Computed values

## clean Rh(111), band of the bend of CH bonded to two C and Rh (mixed with the C-C stretch of CH bonded to two C and Rh; the 4th highest in wavenumber of 6 such; one mode per cell) at the reacting site after the step RuCp2 → Ru(C5H5)* + C5H5*, 1.0 nm² supercell
r2SCAN+rVV10 results
remark: the product may have lower forms
contrib. of named motion to band: 48 %

## Zn at the Mo/β-Si$_3$N$_4$ coincidence phase boundary, (110) plane of Mo against (0001) plane of β-Si$_3$N$_4$, area per solute 1.05 nm², supercell with 15:2 surface cells, rotation angle 19.5°, in-plane strains in Si$_3$N$_4$ of 3.6% and 1.5%
r²SCAN results
remark: this method missed its lab check; an idealized interface, with no sites tried inside the Si3N4; the fracture surfaces are metastable; the parted face has a broken bond, near which the guest sits; includes a transfer of charge that parted faces wouldn't have
Rice-Wang strengthening energy per solute atom (positive = strengthening, negative = embrittling), solute remaining on the Si$_3$N$_4$ surface: -1.59 eV
change in ideal work of separation per unit area on solute segregation, solute remaining on the Si$_3$N$_4$ surface: -0.24 J m-2

## amorphous In-Ga-Zn oxide (In:Ga:Zn = 2:3:1), O atom (bonded to 2 In and 1 Ga; 3.44 Å from the defect) at an O vacancy (charge 0; the missing O was bonded to 2 In and 2 Ga; nearest metals Ga at 1.6 Å, In at 2.0 Å, In at 2.2 Å, Ga at 2.2 Å and Zn at 3.5 Å)
LAK on r2SCAN geometries results
remark: such values missed their lab check; a learned potential made the glass
¹⁷O C_Q: 5.79 MHz

## C dangling bond with three Si neighbors and an added H atom near the polar 4H-SiC/SiO$_2$ interface in model 4, in the 4H-SiC, 0.9 Å away from interface 2 with SiO$_2$, C face (000-1)
r²SCAN results
remark: one site in one model; this method missed its lab check
C-H bond length, charge state 0: 1.100 angstrom
harmonic C–H stretching wavenumber in charge state 0: 3001 cm⁻¹
anharmonic ν̃(C–H) stretch, charge state 0: 2882 cm⁻¹
harmonic C–deuterium stretch wavenumber, q = 0: 2203 cm⁻¹
anharmonic C-deuterium stretching vibrational frequency in the 0 charge state: 2139 cm⁻¹

## AlN [P6$_3$mc, #186], Li_i at a perfect screw dislocation on the basal plane, Burgers vector 1/3⟨11-20⟩, line along ⟨11-20⟩, core structure: shuffle set, in the middle of a six-membered ring, one defect per 12.4 Å of line
HSE06 on r2SCAN geometries results
remark: the same calculation in r2SCAN missed its lab check in Si
E$_b$ to the dislocation (q = +1, E$_b$ > 0 attractive): 0.23 eV

## amorphous In-Ga-Zn oxide (In:Ga:Zn = 3:1:1), In atom (bonded to 5 O; 2.70 Å from the defect) at an O vacancy holding one H (charge +1; as H on metal; the missing O was bonded to 3 In and 1 Zn; nearest metals In at 2.1 Å, In at 2.2 Å, Zn at 2.6 Å, In at 2.7 Å and Zn at 2.9 Å)
HSE06 on r2SCAN geometries results
remark: such values missed their lab check, which had only other elements; a learned potential made the glass
quadrupole coupling constant C_Q of ¹¹⁵In: -296 MHz

## H$_2$O* + O* → 2 OH* reaction on molybdenum (110) predosed to 8.0 O per nm², 1.12 nm² surface supercell
optB88-vdW//rev-vdW-DF2 results
remark: not checked against measurements
reaction energy for separately adsorbed reactants and products: -0.23 eV

## diffusion of the pair of substitutional As and a vacancy on Si sites along the Σ19 (331)[1-10] symmetric tilt grain boundary in diamond-cubic Si, charge 0
HSE results
remark: not checked against measurements
migration barrier E$_m$, [1-10] direction: 1.96 eV
migration barrier E$_m$, [11-6] direction: 2.46 eV
minimum migration barrier over directions, relative to the bulk value: 0.79 eV
migration barrier in the easiest direction minus the bulk's, plus the segregation energy: -0.29 eV